First-principles data

cubic TeZn, phosphorus-vacancy pair (PTe–VTe), q = +1, point group Cs / DFT (r2SCAN) / mean P–Zn distance over 4 neighbors of the defect P atom in a 64-site cell with one k-point: 2.313 angstrom / net spin magnetic moment: 0 Bohr magnetons